Relaxed structures from a DFT study of S on Si's site in SiC (P63mc); 4H polytype

They can include metastable forms, forms that only their symmetry keeps from distorting, and reference structures, such as a clean host or a free molecule. Many lattices were held, and may come from another functional. Learned potentials proposed many of the starting structures, and made any amorphous part.

A supercell with the defect (48 C, 1 S and 47 Si atoms), relaxed in r2SCAN:
96
Lattice="9.2337 5.3311 0 -9.2337 5.3311 0 0 5.3311 10.0772" pbc="T T T"
Si -1.546 2.681 0.012
Si 4.608 2.667 0.006
Si -3.082 5.338 0.007
Si 0.004 5.33 0.011
Si 6.145 5.335 0.011
Si -1.543 7.999 0.001
Si 4.611 7.997 0.003
C 1.535 2.631 1.848
C -1.541 2.676 1.908
C -6.156 5.322 1.886
C -3.073 5.332 1.905
C 0.026 5.314 1.911
C 3.099 5.345 1.852
C 6.16 5.331 1.896
C -4.623 7.998 1.895
C -1.535 7.992 1.901
C 1.527 7.991 1.898
C 4.617 7.995 1.892
C 0 10.659 1.887
Si 0.009 1.779 2.514
Si -4.617 4.435 2.522
Si 1.619 4.392 2.519
Si 4.613 4.445 2.532
Si -1.517 4.454 2.516
Si -6.162 7.105 2.529
Si -3.085 7.112 2.525
Si 0.001 7.082 2.511
Si 3.078 7.096 2.513
Si 6.158 7.109 2.523
Si -1.535 9.774 2.523
Si 1.538 9.767 2.517
C 1.895 4.232 4.255
C -6.127 7.026 4.42
C -3.087 7.112 4.42
C 3.085 7.09 4.41
C 6.179 7.128 4.416
C 1.533 9.74 4.413
C 4.62 9.747 4.416
C -4.533 9.787 4.421
C -1.516 9.784 4.416
C 0.018 12.438 4.41
C -1.574 4.492 4.46
C -0.064 7.116 4.455
Si 3.122 5.287 5
Si -7.636 7.976 5.001
Si -4.628 8.003 5.03
Si 1.559 7.973 5.047
Si 4.624 7.986 5.039
Si 3.083 10.618 5.041
Si -3.039 10.679 5.043
Si 0.013 10.66 5.039
Si -3.133 5.353 5.062
S -0.183 5.439 5.129
Si -1.588 8.034 5.061
Si 7.725 7.989 5.05
C -0.082 5.375 6.936
C -4.628 8.003 6.925
C -1.562 8.016 6.94
C 1.529 7.994 6.925
C 4.612 7.996 6.927
C -6.161 10.658 6.908
C -3.077 10.675 6.933
C -0.004 10.665 6.926
C 3.066 10.655 6.93
C 6.13 10.669 6.94
C -1.544 13.333 6.929
C 1.534 13.332 6.91
Si 1.551 6.223 7.535
Si -0.003 14.202 7.541
Si -1.603 6.258 7.593
Si -6.168 8.889 7.55
Si -3.099 8.905 7.567
Si -0.012 8.894 7.561
Si 3.074 8.885 7.561
Si 6.143 8.89 7.564
Si -4.625 11.553 7.556
Si -1.541 11.552 7.566
Si 1.531 11.556 7.553
Si 4.594 11.561 7.56
C 1.526 6.207 9.422
C 3.071 8.885 9.449
C 1.533 11.555 9.448
C 4.616 11.558 9.446
C -0.008 14.23 9.438
C -1.555 6.236 9.473
C -6.163 8.883 9.452
C -3.087 8.896 9.461
C -0.006 8.888 9.453
C 6.15 8.889 9.459
C -4.623 11.553 9.456
C -1.538 11.554 9.461
Si -0.008 5.338 10.075
Si 1.532 7.984 10.06
Si -6.162 10.657 10.073
Si 3.08 10.67 10.065
Si 1.533 13.328 10.073

A supercell with the defect (48 C, 1 S and 47 Si atoms), relaxed in HSE06:
96
Lattice="9.2337 5.3311 0 -9.2337 5.3311 0 0 5.3311 10.0772" pbc="T T T"
Si -1.546 2.682 0.012
Si 4.607 2.668 0.006
Si -3.082 5.338 0.007
Si 0.004 5.33 0.011
Si 6.145 5.335 0.011
Si -1.543 8 0.001
Si 4.611 7.998 0.002
C 1.534 2.631 1.846
C -1.541 2.677 1.909
C -6.157 5.323 1.886
C -3.073 5.332 1.906
C 0.026 5.314 1.911
C 3.098 5.346 1.851
C 6.159 5.33 1.896
C -4.623 7.998 1.896
C -1.535 7.992 1.901
C 1.527 7.991 1.899
C 4.617 7.995 1.892
C 0 10.659 1.887
Si 0.009 1.778 2.515
Si -4.617 4.436 2.522
Si 1.62 4.392 2.518
Si 4.611 4.445 2.533
Si -1.517 4.455 2.518
Si -6.163 7.106 2.53
Si -3.086 7.113 2.526
Si 0 7.081 2.513
Si 3.078 7.096 2.513
Si 6.158 7.109 2.523
Si -1.535 9.775 2.523
Si 1.539 9.768 2.517
C 1.901 4.23 4.253
C -6.126 7.022 4.421
C -3.087 7.113 4.421
C 3.085 7.089 4.41
C 6.18 7.129 4.417
C 1.533 9.739 4.413
C 4.62 9.745 4.416
C -4.53 9.788 4.422
C -1.514 9.784 4.417
C 0.019 12.438 4.411
C -1.571 4.497 4.463
C -0.067 7.11 4.459
Si 3.124 5.285 4.999
Si -7.634 7.975 5
Si -4.63 8.004 5.029
Si 1.557 7.971 5.046
Si 4.624 7.984 5.039
Si 7.726 7.991 5.049
Si 3.084 10.616 5.041
Si -3.036 10.679 5.043
Si 0.014 10.66 5.038
Si -3.133 5.354 5.061
S -0.188 5.441 5.129
Si -1.589 8.034 5.061
C -0.083 5.376 6.929
C -4.628 8.004 6.925
C -1.562 8.016 6.941
C 1.529 7.994 6.925
C 4.612 7.996 6.928
C -6.161 10.658 6.908
C -3.077 10.676 6.933
C -0.004 10.665 6.927
C 3.066 10.654 6.93
C 6.13 10.669 6.94
C -1.544 13.334 6.929
C 1.534 13.332 6.91
Si 1.549 6.222 7.533
Si -0.003 14.203 7.54
Si -1.603 6.258 7.593
Si -6.168 8.889 7.55
Si -3.099 8.905 7.567
Si -0.011 8.894 7.561
Si 3.074 8.884 7.561
Si 6.143 8.889 7.564
Si -4.625 11.553 7.556
Si -1.541 11.553 7.567
Si 1.531 11.556 7.553
Si 4.594 11.561 7.56
C 1.525 6.207 9.421
C 3.071 8.885 9.448
C 1.533 11.555 9.448
C 4.616 11.559 9.445
C -0.008 14.231 9.437
C -1.555 6.236 9.473
C -6.163 8.884 9.452
C -3.087 8.896 9.461
C -0.006 8.889 9.453
C 6.15 8.889 9.46
C -4.624 11.553 9.456
C -1.538 11.554 9.462
Si -0.008 5.338 10.075
Si 1.532 7.984 10.059
Si -6.162 10.658 10.072
Si 3.08 10.67 10.064
Si 1.532 13.328 10.073

A supercell with the defect (48 C, 1 S and 47 Si atoms), relaxed in PBEsol:
96
Lattice="9.2337 5.3311 0 -9.2337 5.3311 0 0 5.3311 10.0772" pbc="T T T"
Si -1.546 2.682 0.012
Si 4.607 2.668 0.006
Si -3.081 5.339 0.008
Si 0.003 5.331 0.01
Si 6.146 5.335 0.011
Si -1.543 7.999 0.002
Si 4.61 7.998 0.003
C 1.531 2.632 1.848
C -1.543 2.676 1.909
C -6.157 5.325 1.887
C -3.073 5.332 1.906
C 0.026 5.314 1.911
C 3.096 5.347 1.853
C 6.158 5.33 1.897
C -4.625 7.999 1.896
C -1.535 7.991 1.902
C 1.526 7.993 1.899
C 4.616 7.996 1.893
C -0.002 10.659 1.888
Si 0.006 1.778 2.514
Si -4.616 4.438 2.522
Si 1.614 4.395 2.509
Si 4.609 4.445 2.532
Si -1.519 4.453 2.519
Si -6.164 7.11 2.53
Si -3.086 7.113 2.524
Si 0.001 7.084 2.514
Si 3.076 7.099 2.513
Si 6.157 7.109 2.523
Si -1.536 9.773 2.523
Si 1.538 9.769 2.517
C 1.884 4.238 4.261
C -6.13 7.028 4.421
C -3.087 7.113 4.419
C 3.086 7.092 4.41
C 6.18 7.128 4.416
C 1.534 9.74 4.412
C 4.624 9.748 4.416
C -4.536 9.789 4.421
C -1.515 9.78 4.416
C 0.016 12.435 4.411
C -1.56 4.495 4.462
C -0.06 7.104 4.457
Si 3.127 5.295 5.006
Si -7.642 7.967 5.008
Si -4.63 8.005 5.03
Si 1.557 7.973 5.046
Si 4.626 7.987 5.04
Si 7.724 7.992 5.049
Si 3.084 10.616 5.042
Si -3.036 10.68 5.043
Si 0.012 10.657 5.039
Si -3.126 5.353 5.061
S -0.149 5.42 5.111
Si -1.586 8.029 5.061
C -0.078 5.372 6.92
C -4.628 8.003 6.924
C -1.561 8.015 6.941
C 1.528 7.995 6.925
C 4.611 7.996 6.928
C -6.161 10.658 6.91
C -3.078 10.675 6.933
C -0.005 10.665 6.926
C 3.066 10.655 6.93
C 6.131 10.667 6.94
C -1.546 13.333 6.929
C 1.533 13.331 6.912
Si 1.548 6.222 7.534
Si -0.004 14.205 7.541
Si -1.6 6.256 7.589
Si -6.168 8.889 7.552
Si -3.099 8.904 7.567
Si -0.012 8.894 7.561
Si 3.073 8.884 7.561
Si 6.142 8.889 7.565
Si -4.625 11.553 7.558
Si -1.541 11.553 7.567
Si 1.53 11.555 7.554
Si 4.595 11.561 7.56
C 1.526 6.206 9.421
C 3.07 8.885 9.449
C 1.532 11.555 9.449
C 4.616 11.559 9.445
C -0.009 14.232 9.437
C -1.554 6.235 9.471
C -6.163 8.883 9.452
C -3.088 8.896 9.461
C -0.007 8.889 9.453
C 6.15 8.889 9.46
C -4.623 11.553 9.456
C -1.538 11.554 9.461
Si -0.009 5.338 10.075
Si 1.53 7.983 10.058
Si -6.162 10.658 10.073
Si 3.08 10.671 10.063
Si 1.531 13.328 10.074

A supercell with the defect (48 C, 1 S and 47 Si atoms), relaxed in RPBE:
96
Lattice="9.2337 5.3311 0 -9.2337 5.3311 0 0 5.3311 10.0772" pbc="T T T"
Si -1.546 2.682 0.012
Si 4.607 2.668 0.006
Si -3.082 5.339 0.008
Si 0.003 5.331 0.011
Si 6.145 5.335 0.011
Si -1.543 7.999 0.002
Si 4.61 7.998 0.003
C 1.531 2.631 1.847
C -1.543 2.676 1.909
C -6.157 5.325 1.887
C -3.073 5.333 1.906
C 0.027 5.314 1.911
C 3.097 5.348 1.851
C 6.157 5.33 1.897
C -4.625 7.999 1.896
C -1.536 7.992 1.901
C 1.526 7.993 1.899
C 4.616 7.996 1.893
C -0.001 10.659 1.888
Si 0.006 1.778 2.514
Si -4.617 4.437 2.522
Si 1.616 4.393 2.51
Si 4.608 4.445 2.533
Si -1.519 4.453 2.518
Si -6.164 7.11 2.53
Si -3.087 7.113 2.524
Si 0.001 7.084 2.513
Si 3.076 7.099 2.513
Si 6.157 7.109 2.523
Si -1.536 9.774 2.523
Si 1.538 9.769 2.517
C 1.893 4.234 4.257
C -6.128 7.025 4.421
C -3.087 7.113 4.419
C 3.085 7.091 4.41
C 6.18 7.128 4.416
C 1.534 9.741 4.412
C 4.623 9.747 4.416
C -4.533 9.789 4.421
C -1.515 9.781 4.416
C 0.017 12.437 4.411
C -1.567 4.491 4.459
C -0.06 7.112 4.454
Si 3.128 5.293 5.005
Si -7.639 7.968 5.006
Si -4.631 8.005 5.029
Si 1.557 7.974 5.046
Si 4.625 7.986 5.04
Si 7.724 7.99 5.049
Si 3.084 10.615 5.042
Si -3.035 10.68 5.044
Si 0.013 10.659 5.039
Si -3.129 5.354 5.061
S -0.15 5.42 5.113
Si -1.587 8.031 5.061
C -0.078 5.372 6.93
C -4.628 8.004 6.924
C -1.561 8.015 6.941
C 1.528 7.995 6.925
C 4.611 7.996 6.928
C -6.161 10.659 6.909
C -3.078 10.675 6.933
C -0.005 10.665 6.926
C 3.066 10.655 6.93
C 6.13 10.668 6.94
C -1.546 13.333 6.93
C 1.533 13.332 6.911
Si 1.549 6.223 7.535
Si -0.004 14.203 7.543
Si -1.602 6.257 7.591
Si -6.169 8.889 7.552
Si -3.099 8.904 7.567
Si -0.012 8.895 7.562
Si 3.073 8.885 7.561
Si 6.142 8.889 7.565
Si -4.625 11.553 7.558
Si -1.541 11.553 7.567
Si 1.53 11.556 7.554
Si 4.594 11.561 7.56
C 1.526 6.206 9.422
C 3.07 8.885 9.449
C 1.532 11.555 9.448
C 4.616 11.559 9.445
C -0.009 14.231 9.438
C -1.554 6.235 9.472
C -6.163 8.883 9.452
C -3.088 8.896 9.461
C -0.007 8.889 9.453
C 6.15 8.889 9.46
C -4.624 11.553 9.456
C -1.538 11.554 9.462
Si -0.009 5.338 10.075
Si 1.53 7.983 10.058
Si -6.162 10.658 10.074
Si 3.08 10.671 10.062
Si 1.532 13.328 10.074
